{"compound": "Pt(111) without adsorbates", "system": "one impact of a neutral 4 eV Xe atom, projectile launched 45° from the normal, aimed to miss one top-layer platinum atom by 1.34 Å and another by 1.03 Å, 0 K substrate, taken when the projectile feels the strongest force", "method": "r2SCAN", "remark": "not checked against measurements; one trajectory, not a mean", "system potential energy measured from that of the unperturbed target and the free projectile [eV]": 1.72}
{"compound": "W(100) without adsorbates", "system": "one impact of a neutral 15 eV He atom, incident along the normal, on a line that passes 0.77 Å from W at the top and 1.23 Å from W 1.5 Å below the top, slab at 0 K, at the moment of the greatest force on the projectile", "method": "PBEsol on r2SCAN geometries", "remark": "not checked against measurements; one trajectory, not a mean", "system potential energy measured from that of the unperturbed target and the free projectile [eV]": 9.34}